DFT results

Task: estimate the PBE result for BaSrCrBiSe$_{6}$ in F-43m.
Answer: magnetic moment per atom 0.25 μB/atom

Task: estimate the r²SCAN result for MnPtPdNi in Pmmm.
Answer: magnetic moment per atom 1.35 μB/atom